Relaxed structures from a DFT study of Ga substituting for Ag at the Σ9 (221)[1-10] symmetric tilt grain boundary in fcc Ag; one Ga atom per 0.51 nm² of boundary, pulled along its normal at 0 K with the lateral lattice held, 80-site bicrystal 5.8 Å across at its narrowest with boundaries 14 Å apart

They can include metastable forms, forms that only their symmetry keeps from distorting, and reference structures, such as a clean host or a free molecule. Many lattices were held, and may come from another functional. Learned potentials proposed many of the starting structures, and made any amorphous part.

A periodic cell (78 Ag and 2 Ga atoms), relaxed in RPBE with the lattice held, which leaves a tensile stress of 5.2 GPa along z:
80
Lattice="5.9558 0 0 2.9779 8.9337 0 0 0 33.0072" pbc="T T T"
Ag 4.45 0.804 0.334
Ga 1.457 0.932 0.278
Ag 2.962 2.753 2.061
Ag 5.949 2.759 2.055
Ag 7.435 5.45 2.336
Ag 4.459 5.506 2.329
Ag 2.97 8.393 2.614
Ag 5.932 8.397 2.612
Ag 4.465 1.417 4.431
Ag 1.486 1.425 4.462
Ag 2.971 4.212 4.725
Ag 5.945 4.212 4.72
Ag 4.453 7.042 4.926
Ag 7.428 7.026 4.93
Ag 2.981 0.061 6.794
Ag 5.953 0.055 6.793
Ag 1.484 2.905 7.082
Ag 4.463 2.9 7.068
Ag 2.968 5.731 7.319
Ag 5.943 5.727 7.323
Ag 4.471 7.681 9.163
Ag 7.446 7.676 9.168
Ag 2.976 1.575 9.42
Ag 5.954 1.568 9.405
Ag 1.482 4.418 9.694
Ag 4.456 4.412 9.693
Ag 2.986 6.381 11.554
Ag 5.96 6.367 11.559
Ag 1.49 0.264 11.767
Ag 4.464 0.261 11.761
Ag 5.95 3.048 12.026
Ag 2.971 3.058 12.057
Ag 4.482 5.012 13.873
Ag 7.444 5.017 13.872
Ag 5.954 7.901 14.156
Ag 2.978 7.955 14.15
Ag 1.486 1.712 14.434
Ag 4.474 1.719 14.427
Ag 2.986 3.676 16.149
Ga 5.978 3.539 16.205
Ag 4.463 8.484 16.735
Ag 7.438 8.468 16.738
Ag 2.965 6.475 18.617
Ag 5.94 6.547 18.634
Ag 1.486 3.68 18.73
Ag 4.484 3.708 18.725
Ag 2.975 0.708 19.114
Ag 5.956 0.655 19.132
Ag 4.452 7.651 21.018
Ag 7.433 7.654 21.013
Ag 2.978 4.815 21.164
Ag 5.957 4.829 21.164
Ag 1.492 2.032 21.397
Ag 4.472 2.037 21.394
Ag 2.964 0.006 23.326
Ag 5.941 0.011 23.328
Ag 4.464 6.05 23.57
Ag 7.444 6.055 23.567
Ag 2.985 3.226 23.792
Ag 5.961 3.224 23.792
Ag 1.473 1.224 25.697
Ag 4.449 1.225 25.696
Ag 2.97 7.328 25.921
Ag 5.95 7.332 25.92
Ag 1.494 4.439 26.16
Ag 4.471 4.441 26.165
Ag 2.963 2.411 28.097
Ag 5.943 2.415 28.094
Ag 4.457 8.552 28.328
Ag 7.437 8.568 28.327
Ag 2.979 5.725 28.475
Ag 5.96 5.727 28.471
Ag 4.46 3.736 30.381
Ag 1.478 3.793 30.36
Ag 2.953 0.741 30.77
Ag 5.951 0.768 30.763
Ag 4.472 6.83 30.855
Ag 7.448 6.902 30.868
Ag 2.974 4.914 32.757
Ag 5.948 4.896 32.759

A periodic cell (78 Ag and 2 Ga atoms), relaxed in RPBE with the lattice held, which leaves a tensile stress of 5.2 GPa along z:
80
Lattice="5.9558 0 0 2.9779 8.9337 0 0 0 31.7155" pbc="T T T"
Ga 1.469 0.847 0.396
Ag 4.458 0.787 0.361
Ag 2.958 2.996 1.683
Ag 5.957 3.004 1.678
Ag 4.461 5.625 2.016
Ag 7.435 5.619 2.017
Ag 2.981 8.285 2.522
Ag 5.932 8.288 2.516
Ag 4.464 1.565 3.986
Ag 1.485 1.576 4.056
Ag 2.973 4.27 4.426
Ag 5.947 4.272 4.424
Ag 4.459 6.958 4.809
Ag 7.435 6.959 4.809
Ag 2.978 0.192 6.371
Ag 5.95 0.19 6.366
Ag 4.463 2.899 6.741
Ag 1.486 2.914 6.761
Ag 2.975 5.622 7.138
Ag 5.95 5.626 7.145
Ag 4.467 7.771 8.699
Ag 7.442 7.775 8.706
Ag 2.976 1.565 9.106
Ag 5.953 1.55 9.084
Ag 1.489 4.273 9.479
Ag 4.461 4.271 9.475
Ag 2.982 6.439 11.034
Ag 5.957 6.439 11.032
Ag 1.491 0.192 11.423
Ag 4.465 0.192 11.418
Ag 5.954 2.886 11.79
Ag 2.975 2.898 11.863
Ag 4.485 5.111 13.326
Ag 7.436 5.113 13.32
Ag 2.979 7.776 13.827
Ag 5.954 7.77 13.828
Ag 1.482 1.457 14.168
Ag 4.48 1.462 14.164
Ga 5.969 3.613 15.447
Ag 2.982 3.674 15.48
Ag 4.466 8.269 16.481
Ag 7.439 8.263 16.485
Ag 5.952 5.776 17.45
Ag 2.975 5.821 17.534
Ag 1.485 3.229 18.062
Ag 4.471 3.23 18.065
Ag 2.975 0.693 18.792
Ag 5.955 0.681 18.798
Ag 4.472 7.187 19.723
Ag 7.436 7.187 19.722
Ag 2.976 4.615 20.393
Ag 5.955 4.617 20.382
Ag 1.487 2.067 21.043
Ag 4.466 2.068 21.048
Ag 2.976 8.555 22.006
Ag 5.956 8.553 22.002
Ag 4.465 6.005 22.642
Ag 7.442 6.008 22.643
Ag 5.952 3.449 23.308
Ag 2.975 3.45 23.31
Ag 4.46 1.01 24.249
Ag 1.483 1.011 24.253
Ag 2.971 7.387 24.914
Ag 5.946 7.388 24.915
Ag 4.458 4.841 25.556
Ag 7.438 4.838 25.552
Ag 2.969 2.394 26.512
Ag 5.949 2.393 26.517
Ag 4.459 8.777 27.177
Ag 7.437 8.777 27.165
Ag 2.978 6.208 27.835
Ag 5.942 6.207 27.836
Ag 1.482 3.781 28.761
Ag 4.46 3.767 28.768
Ag 2.965 1.229 29.494
Ag 5.952 1.231 29.492
Ag 7.439 7.574 30.024
Ag 4.46 7.617 30.109
Ag 2.974 5.131 31.077
Ag 5.948 5.127 31.078

A periodic cell (78 Ag and 2 Ga atoms), relaxed in RPBE with the lattice held, which leaves a tensile stress of 5.3 GPa along z:
80
Lattice="5.9558 0 0 2.9779 8.9337 0 0 0 31.5003" pbc="T T T"
Ag 4.453 0.799 0.452
Ga 1.466 0.86 0.485
Ag 2.951 3.091 1.619
Ag 5.951 3.095 1.616
Ag 4.456 5.686 2.012
Ag 7.431 5.686 2.012
Ag 2.976 8.289 2.625
Ag 5.929 8.292 2.618
Ag 4.458 1.66 3.885
Ag 1.48 1.674 3.958
Ag 2.969 4.311 4.411
Ag 5.944 4.313 4.405
Ag 4.457 6.931 4.895
Ag 7.432 6.932 4.892
Ag 2.973 0.278 6.238
Ag 5.944 0.276 6.234
Ag 1.482 2.929 6.721
Ag 4.459 2.917 6.702
Ag 2.972 5.567 7.201
Ag 5.947 5.57 7.207
Ag 4.464 7.836 8.535
Ag 7.439 7.839 8.541
Ag 5.951 1.541 9.024
Ag 2.974 1.554 9.045
Ag 1.489 4.191 9.512
Ag 4.46 4.189 9.509
Ag 2.979 6.475 10.84
Ag 5.954 6.475 10.838
Ag 1.49 0.155 11.339
Ag 4.464 0.157 11.332
Ag 5.954 2.788 11.79
Ag 2.976 2.8 11.866
Ag 4.482 5.112 13.108
Ag 7.435 5.114 13.101
Ag 2.982 7.707 13.731
Ag 5.956 7.71 13.729
Ag 1.484 1.361 14.132
Ag 4.483 1.365 14.129
Ga 5.967 3.608 15.233
Ag 2.982 3.668 15.27
Ag 4.47 8.222 16.4
Ag 7.444 8.216 16.4
Ag 5.956 5.708 17.273
Ag 2.978 5.755 17.366
Ag 1.488 3.182 17.885
Ag 4.467 3.184 17.893
Ag 2.977 0.679 18.69
Ag 5.957 0.671 18.695
Ag 4.476 7.147 19.535
Ag 7.439 7.147 19.537
Ag 2.979 4.586 20.233
Ag 5.959 4.586 20.215
Ag 1.49 2.059 20.929
Ag 4.468 2.06 20.931
Ag 2.978 8.524 21.819
Ag 5.958 8.523 21.816
Ag 4.469 5.991 22.476
Ag 7.443 5.992 22.479
Ag 2.977 3.457 23.183
Ag 5.953 3.455 23.18
Ag 1.484 0.996 24.058
Ag 4.462 0.995 24.055
Ag 2.973 7.388 24.749
Ag 5.948 7.39 24.751
Ag 4.458 4.861 25.418
Ag 7.438 4.859 25.415
Ag 2.97 2.392 26.309
Ag 5.949 2.393 26.313
Ag 4.458 8.796 27.012
Ag 7.437 8.795 26.995
Ag 2.976 6.238 27.696
Ag 5.94 6.237 27.697
Ag 1.482 3.786 28.547
Ag 4.46 3.777 28.552
Ag 2.969 1.267 29.334
Ag 5.95 1.27 29.339
Ag 7.437 7.631 29.867
Ag 4.459 7.677 29.958
Ag 2.971 5.174 30.843
Ag 5.945 5.169 30.844

A periodic cell (80 Ag atoms), relaxed in r2SCAN with the lattice held, which leaves a compressive stress of 0.0 GPa along z:
80
Lattice="5.8066 0 0 2.9033 8.7099 0 0 0 27.9829" pbc="T T T"
Ag 1.446 1.02 0.619
Ag 4.35 1.02 0.619
Ag 2.901 3.372 1.226
Ag 5.804 3.371 1.227
Ag 4.35 5.852 1.805
Ag 7.253 5.851 1.804
Ag 2.9 8.211 2.545
Ag 5.803 8.211 2.544
Ag 1.449 1.929 3.294
Ag 4.353 1.929 3.294
Ag 2.899 4.381 3.908
Ag 5.802 4.381 3.908
Ag 4.35 6.784 4.587
Ag 7.254 6.784 4.587
Ag 2.897 0.473 5.316
Ag 5.801 0.473 5.315
Ag 1.446 2.912 5.971
Ag 4.349 2.913 5.971
Ag 2.901 5.334 6.641
Ag 5.804 5.334 6.642
Ag 4.353 7.725 7.353
Ag 7.257 7.725 7.353
Ag 2.904 1.438 8.023
Ag 5.807 1.438 8.022
Ag 1.453 3.877 8.679
Ag 4.356 3.877 8.679
Ag 2.903 6.276 9.409
Ag 5.807 6.276 9.408
Ag 4.354 8.68 10.085
Ag 7.257 8.679 10.086
Ag 2.901 2.423 10.7
Ag 5.805 2.422 10.7
Ag 4.353 4.849 11.452
Ag 7.256 4.849 11.452
Ag 2.902 7.209 12.191
Ag 5.805 7.209 12.19
Ag 1.451 0.98 12.765
Ag 4.354 0.98 12.765
Ag 2.904 3.33 13.378
Ag 5.807 3.33 13.377
Ag 4.354 7.69 14.61
Ag 7.256 7.69 14.61
Ag 2.899 5.338 15.216
Ag 5.802 5.338 15.216
Ag 1.451 2.859 15.798
Ag 4.355 2.859 15.798
Ag 2.902 0.499 16.536
Ag 5.805 0.499 16.535
Ag 4.352 6.78 17.285
Ag 7.255 6.781 17.285
Ag 2.903 4.329 17.9
Ag 5.806 4.329 17.9
Ag 1.452 1.926 18.579
Ag 4.355 1.926 18.579
Ag 2.904 8.236 19.306
Ag 5.808 8.236 19.307
Ag 4.356 5.798 19.963
Ag 7.259 5.798 19.963
Ag 2.902 3.375 20.633
Ag 5.805 3.375 20.633
Ag 1.449 0.984 21.344
Ag 4.352 0.984 21.345
Ag 2.898 7.271 22.015
Ag 5.801 7.271 22.014
Ag 4.349 4.832 22.67
Ag 7.253 4.832 22.67
Ag 2.899 2.433 23.399
Ag 5.801 2.433 23.398
Ag 1.447 0.029 24.078
Ag 4.351 0.03 24.078
Ag 2.901 6.286 24.692
Ag 5.804 6.287 24.692
Ag 1.448 3.858 25.442
Ag 4.352 3.858 25.441
Ag 2.899 1.498 26.182
Ag 5.802 1.499 26.182
Ag 4.353 7.728 26.759
Ag 7.256 7.727 26.759
Ag 2.898 5.377 27.368
Ag 5.801 5.375 27.367

A periodic cell (80 Ag atoms), relaxed in r2SCAN with the lattice held, which leaves a tensile stress of 3.4 GPa along z:
80
Lattice="5.8066 0 0 2.9033 8.7099 0 0 0 28.8223" pbc="T T T"
Ag 1.437 0.941 0.637
Ag 4.341 0.941 0.637
Ag 2.89 3.322 1.312
Ag 5.794 3.322 1.312
Ag 4.342 5.802 1.852
Ag 7.246 5.802 1.852
Ag 2.892 8.171 2.658
Ag 5.796 8.171 2.658
Ag 1.443 1.881 3.4
Ag 4.347 1.881 3.4
Ag 2.893 4.351 4.037
Ag 5.796 4.351 4.037
Ag 4.344 6.76 4.734
Ag 7.248 6.76 4.734
Ag 2.894 0.458 5.496
Ag 5.797 0.458 5.496
Ag 1.444 2.898 6.145
Ag 4.347 2.898 6.146
Ag 2.9 5.328 6.836
Ag 5.803 5.328 6.836
Ag 4.353 7.725 7.577
Ag 7.256 7.725 7.577
Ag 2.906 1.446 8.267
Ag 5.809 1.446 8.267
Ag 1.456 3.886 8.916
Ag 4.359 3.886 8.916
Ag 2.909 6.294 9.679
Ag 5.812 6.294 9.679
Ag 4.361 8.702 10.375
Ag 7.264 8.702 10.375
Ag 2.906 2.463 11.011
Ag 5.81 2.463 11.011
Ag 4.36 4.882 11.755
Ag 7.264 4.882 11.755
Ag 2.911 7.25 12.561
Ag 5.815 7.251 12.562
Ag 1.459 1.022 13.099
Ag 4.362 1.022 13.098
Ag 2.912 3.402 13.775
Ag 5.815 3.402 13.775
Ag 4.365 7.761 15.049
Ag 7.269 7.761 15.049
Ag 2.912 5.379 15.722
Ag 5.816 5.379 15.721
Ag 1.461 2.899 16.263
Ag 4.364 2.899 16.264
Ag 2.911 0.53 17.069
Ag 5.814 0.53 17.069
Ag 4.36 6.82 17.811
Ag 7.264 6.82 17.811
Ag 2.911 4.351 18.447
Ag 5.815 4.351 18.448
Ag 1.46 1.943 19.146
Ag 4.363 1.943 19.146
Ag 2.91 8.244 19.907
Ag 5.813 8.244 19.907
Ag 4.36 5.804 20.556
Ag 7.263 5.804 20.556
Ag 2.904 3.374 21.247
Ag 5.807 3.374 21.247
Ag 1.451 0.977 21.987
Ag 4.354 0.977 21.988
Ag 2.899 7.256 22.677
Ag 5.802 7.256 22.678
Ag 4.348 4.816 23.327
Ag 7.252 4.816 23.327
Ag 2.896 2.408 24.089
Ag 5.799 2.408 24.089
Ag 4.347 8.708 24.786
Ag 7.251 8.709 24.786
Ag 2.898 6.238 25.423
Ag 5.801 6.238 25.423
Ag 1.444 3.818 26.166
Ag 4.347 3.818 26.166
Ag 2.892 1.449 26.972
Ag 5.796 1.45 26.972
Ag 4.346 7.678 27.51
Ag 7.249 7.678 27.51
Ag 2.892 5.297 28.187
Ag 5.795 5.297 28.187

A periodic cell (80 Ag atoms), relaxed in r2SCAN with the lattice held, which leaves a tensile stress of 5.6 GPa along z:
80
Lattice="5.8066 0 0 2.9033 8.7099 0 0 0 29.6618" pbc="T T T"
Ag 1.444 0.859 0.646
Ag 4.348 0.859 0.646
Ag 2.896 3.258 1.397
Ag 5.8 3.258 1.398
Ag 4.348 5.739 1.905
Ag 7.251 5.738 1.905
Ag 2.898 8.122 2.752
Ag 5.802 8.122 2.752
Ag 1.448 1.828 3.511
Ag 4.351 1.828 3.512
Ag 2.898 4.315 4.166
Ag 5.801 4.315 4.167
Ag 4.349 6.735 4.878
Ag 7.252 6.735 4.878
Ag 2.897 0.439 5.674
Ag 5.801 0.439 5.675
Ag 1.447 2.887 6.322
Ag 4.351 2.888 6.323
Ag 2.904 5.331 7.027
Ag 5.808 5.332 7.027
Ag 4.356 7.734 7.804
Ag 7.26 7.734 7.803
Ag 2.908 1.468 8.508
Ag 5.812 1.468 8.508
Ag 1.46 3.916 9.155
Ag 4.363 3.916 9.156
Ag 2.912 6.331 9.951
Ag 5.815 6.33 9.951
Ag 1.46 0.039 10.666
Ag 4.364 0.04 10.664
Ag 2.909 2.525 11.32
Ag 5.813 2.525 11.319
Ag 4.362 4.942 12.075
Ag 7.265 4.943 12.075
Ag 2.912 7.324 12.927
Ag 5.815 7.326 12.924
Ag 1.461 1.095 13.437
Ag 4.364 1.095 13.435
Ag 2.913 3.497 14.18
Ag 5.816 3.495 14.179
Ag 4.361 7.85 15.48
Ag 7.264 7.85 15.479
Ag 2.909 5.448 16.227
Ag 5.813 5.448 16.225
Ag 1.458 2.966 16.733
Ag 4.361 2.966 16.731
Ag 2.908 0.586 17.586
Ag 5.811 0.585 17.587
Ag 4.358 6.877 18.341
Ag 7.262 6.877 18.341
Ag 2.909 4.39 18.997
Ag 5.813 4.389 18.991
Ag 1.457 1.971 19.712
Ag 4.36 1.973 19.711
Ag 2.909 8.267 20.504
Ag 5.813 8.267 20.504
Ag 4.359 5.819 21.151
Ag 7.262 5.817 21.152
Ag 2.903 3.376 21.859
Ag 5.806 3.377 21.858
Ag 1.451 0.973 22.633
Ag 4.354 0.973 22.633
Ag 2.899 7.239 23.337
Ag 5.802 7.239 23.337
Ag 4.348 4.792 23.986
Ag 7.251 4.791 23.986
Ag 2.896 2.378 24.781
Ag 5.799 2.377 24.782
Ag 4.348 8.667 25.494
Ag 7.251 8.667 25.492
Ag 2.899 6.182 26.15
Ag 5.802 6.182 26.15
Ag 1.445 3.765 26.906
Ag 4.348 3.764 26.907
Ag 2.895 1.382 27.754
Ag 5.798 1.381 27.753
Ag 4.346 7.611 28.267
Ag 7.249 7.611 28.265
Ag 2.895 5.21 29.013
Ag 5.797 5.21 29.013

A periodic cell (80 Ag atoms), relaxed in r2SCAN with the lattice held, which leaves a tensile stress of 7.5 GPa along z:
80
Lattice="5.8066 0 0 2.9033 8.7099 0 0 0 30.5013" pbc="T T T"
Ag 1.45 0.752 0.639
Ag 4.353 0.752 0.638
Ag 2.902 3.155 1.488
Ag 5.805 3.155 1.488
Ag 4.352 5.645 1.966
Ag 7.255 5.645 1.967
Ag 2.902 8.055 2.822
Ag 5.805 8.055 2.822
Ag 1.452 1.752 3.645
Ag 4.355 1.753 3.645
Ag 2.9 4.261 4.29
Ag 5.803 4.26 4.291
Ag 4.351 6.703 5.006
Ag 7.254 6.703 5.006
Ag 2.899 0.398 5.866
Ag 5.802 0.399 5.866
Ag 1.449 2.867 6.503
Ag 4.352 2.867 6.503
Ag 2.904 5.331 7.198
Ag 5.808 5.331 7.198
Ag 4.355 7.729 8.049
Ag 7.258 7.729 8.049
Ag 2.907 1.482 8.746
Ag 5.81 1.482 8.746
Ag 1.456 3.95 9.381
Ag 4.36 3.951 9.38
Ag 2.908 6.356 10.241
Ag 5.812 6.357 10.241
Ag 1.456 0.089 10.959
Ag 4.359 0.089 10.958
Ag 2.904 2.598 11.603
Ag 5.807 2.598 11.602
Ag 4.358 5.006 12.425
Ag 7.261 5.006 12.425
Ag 2.908 7.415 13.283
Ag 5.811 7.416 13.283
Ag 1.455 1.197 13.76
Ag 4.358 1.197 13.759
Ag 2.908 3.6 14.608
Ag 5.811 3.6 14.609
Ag 4.359 7.956 15.891
Ag 7.262 7.956 15.891
Ag 2.907 5.552 16.738
Ag 5.81 5.552 16.739
Ag 1.457 3.061 17.214
Ag 4.36 3.062 17.219
Ag 2.907 0.653 18.074
Ag 5.811 0.653 18.074
Ag 4.357 6.954 18.895
Ag 7.261 6.954 18.896
Ag 2.909 4.446 19.54
Ag 5.812 4.446 19.541
Ag 1.459 2.004 20.258
Ag 4.362 2.004 20.258
Ag 2.911 8.308 21.117
Ag 5.814 8.308 21.117
Ag 4.361 5.84 21.753
Ag 7.264 5.84 21.753
Ag 2.906 3.376 22.449
Ag 5.809 3.376 22.449
Ag 1.454 0.978 23.3
Ag 4.358 0.978 23.299
Ag 2.903 7.224 23.996
Ag 5.807 7.224 23.996
Ag 4.354 4.756 24.632
Ag 7.257 4.756 24.632
Ag 2.902 2.35 25.492
Ag 5.805 2.351 25.491
Ag 4.354 8.618 26.208
Ag 7.258 8.618 26.208
Ag 2.906 6.109 26.853
Ag 5.81 6.109 26.853
Ag 1.452 3.702 27.676
Ag 4.356 3.702 27.676
Ag 2.902 1.292 28.532
Ag 5.805 1.292 28.533
Ag 4.356 7.511 29.01
Ag 7.259 7.511 29.009
Ag 2.903 5.107 29.86
Ag 5.806 5.108 29.861

A periodic cell (80 Ag atoms), relaxed in r2SCAN with the lattice held, which leaves a tensile stress of 7.4 GPa along z:
80
Lattice="5.8066 0 0 2.9033 8.7099 0 0 0 31.3408" pbc="T T T"
Ag 1.455 0.601 0.381
Ag 4.358 0.601 0.38
Ag 2.909 2.82 1.743
Ag 5.813 2.819 1.744
Ag 4.359 5.416 2.138
Ag 7.262 5.416 2.138
Ag 2.909 8.026 2.6
Ag 5.812 8.026 2.6
Ag 1.463 1.489 4.006
Ag 4.366 1.489 4.006
Ag 2.909 4.117 4.433
Ag 5.813 4.118 4.433
Ag 4.356 6.739 4.84
Ag 7.26 6.739 4.84
Ag 2.91 0.19 6.297
Ag 5.813 0.19 6.297
Ag 1.457 2.815 6.69
Ag 4.361 2.815 6.69
Ag 2.907 5.452 7.102
Ag 5.811 5.452 7.102
Ag 4.364 7.605 8.559
Ag 7.267 7.605 8.56
Ag 2.91 1.534 8.974
Ag 5.813 1.533 8.974
Ag 1.457 4.159 9.366
Ag 4.361 4.159 9.366
Ag 2.914 6.319 10.823
Ag 5.817 6.319 10.823
Ag 1.459 0.232 11.229
Ag 4.362 0.232 11.23
Ag 2.905 2.861 11.657
Ag 5.808 2.861 11.657
Ag 4.361 5.033 13.063
Ag 7.265 5.033 13.063
Ag 2.91 7.645 13.524
Ag 5.813 7.645 13.524
Ag 1.456 1.532 13.919
Ag 4.359 1.532 13.919
Ag 2.91 3.751 15.284
Ag 5.813 3.751 15.284
Ag 4.362 8.106 16.049
Ag 7.265 8.106 16.05
Ag 2.907 5.889 17.415
Ag 5.81 5.889 17.415
Ag 1.456 3.292 17.809
Ag 4.36 3.292 17.81
Ag 2.908 0.681 18.27
Ag 5.811 0.681 18.27
Ag 4.354 7.219 19.678
Ag 7.257 7.219 19.677
Ag 2.907 4.59 20.104
Ag 5.81 4.589 20.104
Ag 1.46 1.967 20.509
Ag 4.363 1.967 20.509
Ag 2.906 8.517 21.968
Ag 5.809 8.517 21.967
Ag 4.359 5.891 22.36
Ag 7.262 5.892 22.361
Ag 2.909 3.254 22.773
Ag 5.812 3.253 22.773
Ag 1.452 1.101 24.23
Ag 4.356 1.101 24.23
Ag 2.906 7.172 24.644
Ag 5.809 7.173 24.644
Ag 4.358 4.548 25.038
Ag 7.261 4.548 25.037
Ag 2.901 2.387 26.493
Ag 5.805 2.387 26.494
Ag 4.358 8.475 26.9
Ag 7.261 8.475 26.9
Ag 2.911 5.846 27.328
Ag 5.814 5.846 27.328
Ag 1.454 3.673 28.732
Ag 4.358 3.673 28.733
Ag 2.905 1.063 29.196
Ag 5.808 1.064 29.196
Ag 4.359 7.176 29.591
Ag 7.262 7.176 29.59
Ag 2.906 4.957 30.953
Ag 5.81 4.957 30.953

A periodic cell (80 Ag atoms), relaxed in r2SCAN with the lattice held, which leaves a tensile stress of 8.0 GPa along z:
80
Lattice="5.8066 0 0 2.9033 8.7099 0 0 0 32.1803" pbc="T T T"
Ag 1.473 0.561 0.274
Ag 4.375 0.56 0.274
Ag 2.933 2.608 1.952
Ag 5.837 2.61 1.95
Ag 4.377 5.292 2.248
Ag 7.28 5.293 2.248
Ag 2.921 8.082 2.569
Ag 5.825 8.084 2.569
Ag 1.48 1.362 4.295
Ag 4.385 1.361 4.296
Ag 2.924 4.07 4.575
Ag 5.827 4.071 4.575
Ag 4.363 6.802 4.835
Ag 7.266 6.802 4.835
Ag 2.925 0.08 6.61
Ag 5.828 0.08 6.61
Ag 1.465 2.821 6.885
Ag 4.369 2.821 6.885
Ag 2.906 5.561 7.156
Ag 5.809 5.561 7.156
Ag 4.372 7.537 8.924
Ag 7.276 7.537 8.925
Ag 2.91 1.569 9.197
Ag 5.813 1.569 9.197
Ag 1.448 4.307 9.472
Ag 4.351 4.307 9.472
Ag 2.913 6.293 11.244
Ag 5.816 6.294 11.244
Ag 1.449 0.317 11.504
Ag 4.352 0.317 11.504
Ag 2.891 3.025 11.788
Ag 5.794 3.025 11.788
Ag 4.352 5.013 13.513
Ag 7.255 5.014 13.514
Ag 2.893 7.799 13.829
Ag 5.796 7.798 13.829
Ag 1.436 1.768 14.13
Ag 4.339 1.768 14.13
Ag 2.892 3.813 15.805
Ag 5.795 3.813 15.805
Ag 4.341 8.149 16.364
Ag 7.244 8.149 16.364
Ag 2.88 6.099 18.039
Ag 5.783 6.098 18.038
Ag 1.438 3.415 18.337
Ag 4.341 3.415 18.337
Ag 2.893 0.626 18.659
Ag 5.796 0.626 18.659
Ag 4.333 7.345 20.383
Ag 7.236 7.345 20.383
Ag 2.89 4.637 20.664
Ag 5.793 4.638 20.664
Ag 1.449 1.906 20.924
Ag 4.353 1.906 20.924
Ag 2.887 8.627 22.697
Ag 5.791 8.627 22.698
Ag 4.347 5.886 22.972
Ag 7.25 5.886 22.973
Ag 2.907 3.145 23.244
Ag 5.81 3.145 23.244
Ag 1.44 1.17 25.013
Ag 4.343 1.17 25.013
Ag 2.902 7.138 25.284
Ag 5.806 7.137 25.284
Ag 4.364 4.398 25.559
Ag 7.268 4.398 25.559
Ag 2.9 2.413 27.333
Ag 5.803 2.412 27.333
Ag 4.364 8.389 27.592
Ag 7.268 8.39 27.592
Ag 2.923 5.68 27.874
Ag 5.826 5.68 27.874
Ag 1.462 3.694 29.602
Ag 4.365 3.695 29.602
Ag 2.921 0.907 29.917
Ag 5.824 0.907 29.918
Ag 4.38 6.936 30.216
Ag 7.282 6.937 30.217
Ag 2.923 4.895 31.895
Ag 5.827 4.893 31.895

A periodic cell (80 Ag atoms), relaxed in r2SCAN with the lattice held, which leaves a tensile stress of 8.8 GPa along z:
80
Lattice="5.8066 0 0 2.9033 8.7099 0 0 0 33.0198" pbc="T T T"
Ag 1.488 0.622 0.275
Ag 4.391 0.621 0.275
Ag 2.943 2.478 2.16
Ag 5.847 2.477 2.161
Ag 4.388 5.171 2.318
Ag 7.291 5.173 2.317
Ag 2.927 8.148 2.64
Ag 5.83 8.149 2.64
Ag 1.486 1.288 4.544
Ag 4.39 1.288 4.545
Ag 2.927 4.043 4.722
Ag 5.83 4.043 4.722
Ag 4.363 6.793 4.9
Ag 7.266 6.792 4.9
Ag 5.829 8.7 6.85
Ag 2.926 8.7 6.85
Ag 1.458 2.803 7.086
Ag 4.361 2.803 7.085
Ag 2.893 5.577 7.289
Ag 5.797 5.578 7.289
Ag 4.366 7.463 9.209
Ag 7.269 7.464 9.21
Ag 2.898 1.526 9.412
Ag 5.801 1.527 9.413
Ag 4.334 4.34 9.647
Ag 7.237 4.341 9.647
Ag 2.899 6.248 11.598
Ag 5.802 6.248 11.597
Ag 1.433 0.289 11.776
Ag 4.336 0.288 11.777
Ag 2.873 3.042 11.952
Ag 5.776 3.043 11.952
Ag 4.336 4.893 13.856
Ag 7.239 4.893 13.856
Ag 2.877 7.871 14.181
Ag 5.78 7.872 14.181
Ag 1.42 1.857 14.338
Ag 4.323 1.857 14.338
Ag 2.878 3.713 16.224
Ag 5.781 3.712 16.223
Ag 4.33 8.079 16.784
Ag 7.234 8.081 16.783
Ag 2.873 6.229 18.672
Ag 5.776 6.229 18.672
Ag 1.428 3.534 18.827
Ag 4.331 3.535 18.827
Ag 2.889 0.554 19.151
Ag 5.793 0.555 19.15
Ag 4.329 7.417 21.058
Ag 7.232 7.417 21.058
Ag 2.889 4.662 21.233
Ag 5.792 4.662 21.233
Ag 1.453 1.912 21.41
Ag 4.356 1.912 21.41
Ag 2.888 0.005 23.362
Ag 5.791 0.004 23.362
Ag 4.356 5.9 23.598
Ag 7.259 5.901 23.598
Ag 2.921 3.127 23.8
Ag 5.824 3.127 23.799
Ag 1.448 1.241 25.722
Ag 4.352 1.241 25.721
Ag 2.915 7.176 25.924
Ag 5.819 7.177 25.925
Ag 1.48 4.364 26.16
Ag 4.384 4.363 26.161
Ag 2.916 2.455 28.111
Ag 5.82 2.456 28.111
Ag 4.382 8.415 28.289
Ag 7.285 8.415 28.289
Ag 2.942 5.662 28.466
Ag 5.846 5.662 28.466
Ag 1.478 3.811 30.369
Ag 4.382 3.811 30.368
Ag 2.94 0.832 30.694
Ag 5.843 0.833 30.694
Ag 4.397 6.847 30.852
Ag 7.3 6.849 30.853
Ag 2.938 4.988 32.736
Ag 5.841 4.99 32.735
